DFT results

r2SCAN run on Sr3La3Au4 [Amm2, orthorhombic] finished: electronic density of states at the Fermi level N(EF) = 0.76 per eV per atom
r2SCAN run on Nb3CrMn8 [Cm] finished: resistivity × MFP, worst axis = 40.3 ×10⁻¹⁶ Ω m², spin polarization of the current = -27 %